Calculated properties

monoclinic RbInSb [C2/m] by r2SCAN+rVV10 -> formation energy -0.51 eV per atom
triclinic La16CdNi7Ir8O48 [P-1] by r2SCAN+U -> formation energy -2.48 eV per atom
tetragonal Tl3Mg2F7 [I4/mmm] by r²SCAN -> formation energy -2.88 eV per atom
triclinic Y8GaAl7O24 [P-1] by r2SCAN0 -> formation energy -3.63 eV per atom
orthorhombic RbY3O5 [Pnma] by r²SCAN -> formation energy -3.42 eV per atom
Ba3WN4 [Pbca] by HSE -> formation energy -0.95 eV per atom
rhombohedral BaGdO2 [R-3m] by BEEF-vdW -> formation energy -2.78 eV per atom
telluronevskite (Bi3TeSe2) [P-3m1] by rev-vdW-DF2 -> formation energy -0.28 eV per atom
LiGeSbO5 [Cc] by r2SCAN+rVV10 -> formation energy -1.87 eV per atom
SrHg2Te3 [Cc] by r2SCAN+rVV10 -> formation energy -0.67 eV per atom
monoclinic CuNb2Te4 [P21/m] by r2SCAN+rVV10 -> formation energy -0.44 eV per atom
orthorhombic Pd5GaAl2 [Cmmm] by r²SCAN -> formation energy -0.76 eV per atom
cubic ScZr3B [Pm-3m] by r²SCAN -> formation energy -0.10 eV per atom
orthorhombic ThHf2N4 [Cmcm] by r²SCAN -> formation energy -1.90 eV per atom
monoclinic SbPO4 [P21/m] by r2SCAN+rVV10 -> formation energy -2.07 eV per atom
orthorhombic Ho5Os2Te2 [Cmcm] by r²SCAN -> formation energy -0.78 eV per atom
FeSi-type OsSi by r2SCAN+rVV10 -> formation energy -0.38 eV per atom [experiment: formation enthalpy -0.338 eV/atom (298 K)]
hexagonal Ho5Tl4 [P63/mcm] by r²SCAN -> formation energy -0.46 eV per atom
trigonal BaCdAl4O8 [P-31m] by HSE -> formation energy -2.85 eV per atom
triclinic InVO4 [P-1], spin-paired calculation by r2SCAN+rVV10 -> formation energy -2.29 eV per atom
rhombohedral MgTi3Co4 [R-3m] by r²SCAN -> formation energy -0.30 eV per atom
tetragonal Ti2CuSb3 [P-4m2] by r²SCAN -> formation energy -0.33 eV per atom
tetragonal NbBO4 [I41/amd] by r²SCAN -> formation energy -2.80 eV per atom
orthorhombic Ba7CaZn16O24 [Fmmm] by r2SCANh -> formation energy -2.04 eV per atom